Nb2RuAg (P4/mmm)
functional: MACE-MPA-0 (machine-learned potential)
ΔH_f: 0.01 eV atom⁻¹